| Compound | Symmetry | System | Method | Remark | Result |
|---|---|---|---|---|---|
| tetragonal Ru2Al3 | I4/mmm, tetragonal | vacancy-mediated migration of Y, Al sublattice, paired with V_Al, rich limits at the elemental references or the onset of spontaneous vacancy formation, other compounds not considered | optB86b-vdW on r2SCAN geometries | the same calculation in r2SCAN missed its lab check; an upper bound; diffusion in real samples may be far faster | activation energy of diffusion with equilibrium vacancies, Ru-rich 3.14 eV; activation energy of diffusion with equilibrium vacancies, Al-rich 4.25 eV |
| orthorhombic MoN | Pnma, orthorhombic | vacancy-mediated migration of Cd, substituting for Mo, with an Mo vacancy partner, cell setting b < c < a, rich conditions bounded by the elemental phases or by spontaneous vacancy formation, other compounds neglected | r2SCAN | this method missed its lab check; the perfect host can distort, which makes this less sure; a structure wasn't relaxed in its final electronic state; diffusion in real samples may be far faster | activation energy of diffusion with equilibrium vacancies, Mo-rich 3.36 eV; activation energy of diffusion with equilibrium vacancies, N-rich 2.33 eV |
| cubic ScAl | Pm-3m, cubic | vacancy-mediated migration of Nb, Sc sublattice, paired with V_Sc, rich limits at the elemental references or the onset of spontaneous vacancy formation, other compounds not considered | PBEsol on r2SCAN geometries | the same calculation in r2SCAN missed its lab check; the whole cell distorts, so it may depend on the cell's size; diffusion in real samples may be far faster | activation energy of diffusion with equilibrium vacancies, Sc-rich 2.96 eV; activation energy of diffusion with equilibrium vacancies, Al-rich 2.03 eV |
| TiN | Fm-3m | Os migration by the vacancy mechanism, on Ti's site, paired with a vacancy of Ti, rich limits set by the pure elements or spontaneous vacancies, ignoring other compounds | PBEsol on r2SCAN geometries | the same calculation in r2SCAN missed its lab check; diffusion in real samples may be far faster | activation energy of diffusion with equilibrium vacancies, Ti-rich 5.97 eV; activation energy of diffusion with equilibrium vacancies, N-rich 3.43 eV |
| cubic RuTi | Pm-3m, cubic | vacancy-mediated migration of Pd, Ti sublattice, paired with V_Ti, rich limits at the elemental references or the onset of spontaneous vacancy formation, other compounds not considered | optB86b-vdW on r2SCAN geometries | the same calculation in r2SCAN missed its lab check; may not be converged with the cell's size; an upper bound; diffusion in real samples may be far faster | activation energy of diffusion with equilibrium vacancies, Ru-rich 4.88 eV; activation energy of diffusion with equilibrium vacancies, Ti-rich 6.41 eV |
| RhAl | Pm-3m | Sc migration by the vacancy mechanism, on Al's site, paired with a vacancy of Al, rich limits set by the pure elements or spontaneous vacancies, ignoring other compounds | optB86b-vdW on r2SCAN geometries | the same calculation in r2SCAN missed its lab check; diffusion in real samples may be far faster | activation energy of diffusion with equilibrium vacancies, Rh-rich 2.14 eV; activation energy of diffusion with equilibrium vacancies, Al-rich 3.87 eV |
| orthorhombic Mo2C | Pbcn, orthorhombic | vacancy-mediated migration of Ga, substituting for Mo, with an Mo vacancy partner, cell setting a < c < b, rich conditions bounded by the elemental phases or by spontaneous vacancy formation, other compounds neglected | PBEsol on r2SCAN geometries | the same calculation in r2SCAN missed its lab check; diffusion in real samples may be far faster | activation energy of diffusion with equilibrium vacancies, Mo-rich 5.48 eV; activation energy of diffusion with equilibrium vacancies, C-rich 5.17 eV |
| Ni2Si | Pnma | Be migration by the vacancy mechanism, on Ni's site, paired with a vacancy of Ni, axes b < a < c, rich limits set by the pure elements or spontaneous vacancies, ignoring other compounds | RPBE on r2SCAN geometries | the same calculation in r2SCAN missed its lab check; diffusion in real samples may be far faster | activation energy of diffusion with equilibrium vacancies, Ni-rich 1.99 eV; activation energy of diffusion with equilibrium vacancies, Si-rich 1.22 eV |
| cubic TiC | Fm-3m, cubic | vacancy-mediated migration of In, C sublattice, paired with V_C, rich limits at the elemental references or the onset of spontaneous vacancy formation, other compounds not considered | RPBE on r2SCAN geometries | the same calculation in r2SCAN missed its lab check; diffusion in real samples may be far faster | activation energy of diffusion with equilibrium vacancies, Ti-rich 2.73 eV; activation energy of diffusion with equilibrium vacancies, C-rich 3.23 eV |
| hexagonal VN | P-6m2, hexagonal | vacancy-mediated migration of Zn, substitutional on the V site, paired with a V vacancy, chemical potentials limited by the elemental phases or spontaneous vacancy formation, competing compounds neglected | optB86b-vdW on r2SCAN geometries | the same calculation in r2SCAN missed its lab check; a structure wasn't relaxed in its final electronic state; diffusion in real samples may be far faster | activation energy of diffusion with equilibrium vacancies, V-rich 6.84 eV; activation energy of diffusion with equilibrium vacancies, N-rich 4.11 eV |
| AuAl2 | Fm-3m | Nb migration by the vacancy mechanism, on Al's site, paired with a vacancy of Al, rich limits set by the pure elements or spontaneous vacancies, ignoring other compounds | optB86b-vdW on r2SCAN geometries | the same calculation in r2SCAN missed its lab check; diffusion in real samples may be far faster | activation energy of diffusion with equilibrium vacancies, Au-rich 1.98 eV; activation energy of diffusion with equilibrium vacancies, Al-rich 2.64 eV |
| MoC | P-6m2 | La migration by the vacancy mechanism, on Mo's site, paired with a vacancy of Mo, rich limits set by the pure elements or spontaneous vacancies, ignoring other compounds | r2SCAN | this method missed its lab check; diffusion in real samples may be far faster | activation energy of diffusion with equilibrium vacancies, Mo-rich 7.61 eV; activation energy of diffusion with equilibrium vacancies, C-rich 7.18 eV |
| hexagonal Re | P6_3/mmc, hexagonal | vacancy-mediated migration of Ca, substitutional on the Re site, paired with V_Re | optB86b-vdW on r2SCAN geometries | the same calculation in r2SCAN missed its lab check on differences between solutes; may not be converged with the cell's size | E_a for diffusion, equilibrium c_v 4.17 eV; activation energy of diffusion at a fixed vacancy concentration 0.83 eV |
| hexagonal WC | P-6m2, hexagonal | vacancy-mediated migration of Os, W sublattice, paired with V_W, rich limits at the elemental references or the onset of spontaneous vacancy formation, other compounds not considered | optB86b-vdW on r2SCAN geometries | the same calculation in r2SCAN missed its lab check; diffusion in real samples may be far faster | activation energy of diffusion with equilibrium vacancies, W-rich 10.41 eV; activation energy of diffusion with equilibrium vacancies, C-rich 9.92 eV |
| NbAl3 | I4/mmm | Zr migration by the vacancy mechanism, on Al's site, paired with a vacancy of Al, rich limits set by the pure elements or spontaneous vacancies, ignoring other compounds | PBEsol on r2SCAN geometries | the same calculation in r2SCAN missed its lab check; diffusion in real samples may be far faster | activation energy of diffusion with equilibrium vacancies, Nb-rich 2.90 eV; activation energy of diffusion with equilibrium vacancies, Al-rich 3.47 eV |
| cubic TaC | Fm-3m, cubic | vacancy-mediated migration of Fe, C sublattice, paired with V_C, rich limits at the elemental references or the onset of spontaneous vacancy formation, other compounds not considered | optB86b-vdW on r2SCAN geometries | the same calculation in r2SCAN missed its lab check; diffusion in real samples may be far faster | activation energy of diffusion with equilibrium vacancies, Ta-rich 2.28 eV; activation energy of diffusion with equilibrium vacancies, C-rich 2.88 eV |
| orthorhombic TiSi2 | Fddd, orthorhombic | vacancy-mediated migration of Cd, at a Si lattice site with a paired Si vacancy, cell axes ordered a < b < c, rich limits bounded by the pure elements or by spontaneously forming vacancies, no competing compounds included | optB86b-vdW on r2SCAN geometries | the same calculation in r2SCAN missed its lab check; diffusion in real samples may be far faster | activation energy of diffusion with equilibrium vacancies, Ti-rich 2.11 eV; activation energy of diffusion with equilibrium vacancies, Si-rich 2.94 eV |
| trigonal Ta2N | P-31m, trigonal | vacancy-mediated migration of K, Ta sublattice, paired with V_Ta, rich limits at the elemental references or the onset of spontaneous vacancy formation, other compounds not considered | RPBE on r2SCAN geometries | the same calculation in r2SCAN missed its lab check; diffusion in real samples may be far faster | activation energy of diffusion with equilibrium vacancies, Ta-rich 5.60 eV; activation energy of diffusion with equilibrium vacancies, N-rich 4.42 eV |
| hexagonal TaN | P-62m, hexagonal | vacancy-mediated migration of La, Ta sublattice, paired with V_Ta, rich limits at the elemental references or the onset of spontaneous vacancy formation, other compounds not considered | RPBE on r2SCAN geometries | the same calculation in r2SCAN missed its lab check; may not be converged with the cell's size; a structure wasn't relaxed in its final electronic state; diffusion in real samples may be far faster | activation energy of diffusion with equilibrium vacancies, Ta-rich 6.49 eV; activation energy of diffusion with equilibrium vacancies, N-rich 4.52 eV |
| orthorhombic ZrSi2 | Cmcm, orthorhombic | vacancy-mediated migration of Ca, on Si's site, paired with a Si vacancy, axes c < a < b, rich limits from the pure elements or spontaneous vacancy formation, competing phases ignored | optB86b-vdW on r2SCAN geometries | the same calculation in r2SCAN missed its lab check; diffusion in real samples may be far faster | activation energy of diffusion with equilibrium vacancies, Zr-rich 0.68 eV; activation energy of diffusion with equilibrium vacancies, Si-rich 1.68 eV |
| hexagonal Ti2AlC | P6_3/mmc, hexagonal | vacancy-mediated migration of Ca, substitutional on the Al site, paired with V_Al | RPBE on r2SCAN geometries | the same calculation in r2SCAN missed its lab check; a structure wasn't relaxed in its final electronic state; diffusion in real samples may be far faster | activation energy of diffusion with equilibrium vacancies, referenced to bulk Al 3.53 eV |
| Ni2Al3 | P-3m1 | Ge migration by the vacancy mechanism, on Al's site, paired with a vacancy of Al, rich limits set by the pure elements or spontaneous vacancies, ignoring other compounds | RPBE on r2SCAN geometries | the same calculation in r2SCAN missed its lab check; an upper bound; diffusion in real samples may be far faster | activation energy of diffusion with equilibrium vacancies, Ni-rich 2.40 eV; activation energy of diffusion with equilibrium vacancies, Al-rich 3.39 eV |
| cubic Ni3Si | Pm-3m, cubic | vacancy-mediated migration of Fe, Ni sublattice, paired with V_Ni, rich limits at the elemental references or the onset of spontaneous vacancy formation, other compounds not considered | PBEsol on r2SCAN geometries | the same calculation in r2SCAN missed its lab check; an upper bound; diffusion in real samples may be far faster | activation energy of diffusion with equilibrium vacancies, Ni-rich 2.79 eV; activation energy of diffusion with equilibrium vacancies, Si-rich 2.09 eV |
| hexagonal Ti | P6_3/mmc, hexagonal | vacancy-mediated migration of Rh, substitutional on the Ti site, paired with V_Ti | r2SCAN | this method missed its lab check on differences between solutes; a lower path may be missing | E_a for diffusion, equilibrium c_v 2.83 eV; activation energy of diffusion at a fixed vacancy concentration 0.49 eV |